Simulation summary

Formula & Symmetry & Method & Remark & Result \\
\hline
Nb$_2$PdTe$_5$ & C2/m, no. 12 & r2SCAN+rVV10 & - & Pd 4d PDOS at E$_F$ (states/eV/Pd atom) 0.23; Nb 4d PDOS at E$_F$ (states/eV/Nb atom) 0.69; Te 5s PDOS at E$_F$ (states/eV/Te atom) 0.011; Te 5p PDOS at E$_F$ (states/eV/Te atom) 0.19 \\
AlCu$_2$Pt$_2$Ti$_2$Zn & P$\bar{4}$m2, no. 115 & r²SCAN & - & shear modulus 39.1 GPa; Young's modulus E 109 GPa; Poisson's ratio 0.40; theoretical density 10.3 g/cm³; hydrostatic bulk modulus 177 GPa; universal anisotropy index A^U 6.1 \\
CdF$_6$PdRb & Imma, no. 74 & r²SCAN & - & m$_e$* (DOS) 4.0 m_0; effective density of states in the conduction band at 300 K 2e+20 cm⁻³; energy separation to the next conduction band of the same spin 0.07 eV; hole effective mass 4.0 m_0; m*$_{DOS}$,h 4.3 m_0; effective density of states in the valence band at 300 K 2.2e+20 cm⁻³ \\
Hf4ZrZn5 & P4/mmm & r²SCAN & - & density of states at the Fermi energy 0.21 per eV per atom \\
AgF$_{11}$V$_2$ & I4/mcm, no. 140 & r²SCAN & - & effective hole mass parallel to the ab plane 19 m_0; m$_h$* along c 12 m_0 \\
Mo$_2$V$_3$W$_6$ & C2/m, no. 12 & r²SCAN & metallic, and in good metals electrons carry most of the heat & K/G 2.34; longitudinal acoustic velocity 5.51 km/s; shear sound velocity 2.88 km/s; average sound velocity 3.22 km/s; Debye temperature 387 K; lower limit of lattice thermal conductivity 1.0 W/(m·K) \\
BaNOY & Pca2$_1$, no. 29 & r²SCAN & - & C$_{11}$ 114 GPa; C$_{12}$ 85.9 GPa; C$_{13}$ 68.3 GPa; C$_{22}$ 108 GPa; C$_{23}$ 63.5 GPa; C$_{33}$ 64.5 GPa \\
AlIr$_2$SbTa$_2$ & I$\bar{4}$2d, no. 122 & r²SCAN & - & tantalum 5d occupation number per atom 3.9; mean energy of the filled tantalum 5d states measured from the valence band edge -2.37 eV; iridium 5d occupation number per atom 8.0; mean energy of the filled iridium 5d states measured from the valence band edge -3.34 eV; aluminum 3p occupation number per atom 2.4; mean energy of the filled aluminum 3p states measured from the valence band edge -2.51 eV \\